Simulation summary

Calculations on Va_Sn⁰ (site 4 of 4) in Au3Cu5Sn8 in P-3m1, No. 164 (48-atom supercell, elemental reference states) with r²SCAN yield an E_f of 1.16 eV.

Calculations on Ir8Cu2Al5Ga in Amm2, No. 38 with r²SCAN yield a computed bandgap energy of 0.00 eV.